* WMoSe2Te2 [Pm, #6], -2% uniaxial strain along [100]: TPSS density of states within about 0.4 eV of the Fermi level 0.284 states/eV per atom
* huntite-type LaFe3B4O12: DFT-HSE06 (remark: not the ground state) largest spin moment on one atom 4.285 μB
* Zn2GeSiN4 [Pc, #7]: HSE06@PBE theoretical band gap 4.19 eV
* BaSrHfTiO6 [P4/nmm, #129]: SevenNet-0 (machine-learned potential) shear modulus (Hill average) 98.22 GPa, Young's modulus (Hill average) 245.2 GPa, elastic constant C11 292.5 GPa, elastic constant C12 104.7 GPa, elastic constant C13 91.48 GPa, elastic constant C33 302.2 GPa
* Ga3Al3P2N4 [Cm, #8]: PET-OMat-S (machine-learned potential) elastic Debye temperature 617.4 K
* Cd3PSb [Cmme, #67]: DFT-PBEsol volume 25.8 Å³ per atom
* wurtzite HgTe [P6_3mc, #186], -0.75% biaxial strain in the (11-20) plane: DFT-PBEsol lowest optical phonon at the zone centre (negative if imaginary) 16.35 cm⁻¹
* CdSnO3 [C2/m, #12], -2.4% biaxial strain in the (100) plane: DFT-PBEsol (remark: doubtful) hole mass (harmonic mean over directions) 0.944 m_e
* SrPt3O6 [Cmmm]: rev-vdW-DF2 theoretical band gap 0.00 eV
* CdZn2S3 [P3m1, #156], -1.2% uniaxial strain along [1-100]: TPSS hole mass (harmonic mean over directions) 0.537 m_e, energy relative to the unstrained cell 1.248 meV/atom, uniaxial stress, positive in tension -0.815 GPa
* GeBi2Te4, freestanding sheet: DFT-PBEsol lowest optical phonon at the zone centre (negative if imaginary) 31.66 cm⁻¹
* NiFe [R-3m, #166]: DFT-PBEsol density of states within about 0.2 eV of the Fermi level 0.897 states/eV per atom, mean Fermi velocity 3.524 10⁵ m/s, spin polarisation near the Fermi level -49.02 %, largest spin moment on one atom 2.441 μB, energy relative to the CsCl type structure -94.95 meV/atom [experiment: Fe0.5Ni0.5 (alloy, Fm-3m): ordered moment 2.54 μB (single crystal, for Fe, 300 K, disordered, neutron scattering)]
* hexagonal HfB2: MACE-MPA-0 (machine-learned potential) shear modulus (Hill average) 228.4 GPa, Young's modulus (Hill average) 521.2 GPa, elastic constant C11 546.5 GPa, elastic constant C12 75.49 GPa, elastic constant C13 129.5 GPa, elastic constant C33 421.2 GPa [experiment: shear modulus 236 GPa (hexagonal, average shear modulus), Young's modulus 520 GPa (approximate value)]
* La2LuAlO6 [Pm, #6]: DFT-PBEsol volume 15.7 Å³ per atom
* LaYGeI2 [R3m], +3% biaxial strain in the (0001) plane: GW (G0W0 from PBE) theoretical band gap 0.84 eV
* MoRu2Ir2Al4 [P3m1]: rSCAN density of states within about 0.2 eV of the Fermi level 0.710 states/eV per atom
* monoclinic AlNbO4: HSE06@PBE theoretical band gap 5.57 eV
* PtNiGeSi [P2_1/m, #11], +1.5% uniaxial strain along [010]: revTPSS density of states within about 0.2 eV of the Fermi level 0.367 states/eV per atom
* Sb2Te3, freestanding sheet: DFT-PBE lattice constant a 4.312 Å, mean distance to the nearest neighbour 3.054 Å, height between the outermost atoms 7.409 Å
* ZnHfH6 [R-3m, #166], at 20 GPa: r2SCAN+rVV10 theoretical band gap 0.00 eV
* HfNiSi [F-43m, #216], -2.25% biaxial strain in the (001) plane, other dimensions held: PW91 energy relative to the unstrained cell 20.35 meV/atom, mean in-plane stress, positive in tension -9.577 GPa
* Pd8In3Sn [P-6m2, #187], at 4 GPa: DFT-r2SCAN density of states within about 0.4 eV of the Fermi level 0.356 states/eV per atom
* Ge2Bi2S2Te3 [Cm]: DFT-r2SCAN volume 31.8 Å³ per atom
* TiMo3CN3 [P3m1, #156], -1.5% biaxial strain in the (11-20) plane: SevenNet-0 (machine-learned potential) energy relative to the unstrained cell 7.750 meV/atom, mean in-plane stress, positive in tension -8.000 GPa